* Si(100)-(2×1):H with H–Si–Si–H dimers, B atom (in B2H5; bonded to 3 H and B, and to Si of the surface) of the adsorbed product of the step Si-H* + B2H6 → Si-B2H5* + H2, coverage 0.85 per nm²: r2SCAN ΔSCF on r2SCAN+rVV10 geometries (remark: not checked against measurements; the product may have lower forms) B 1s BE shift due to initial-state effects (ref. B bound to 4 H and B in B₂H₆ vapour) 0.48 eV
* germanium, substitutional B neighboring H at an interstitial site, at the measured lattice, charge 0, atom: B with 1 H at 1.31 Å and 3 Ge at 2.12 to 2.13 Å, part of the defect: r2SCAN ΔSCF (remark: such values missed their lab check, which had only other elements; one k-point can split like atoms by about 0.3 eV) B 1s BE shift due to initial-state effects, relative to the B-on-Ge defect at q = -1 0.34 eV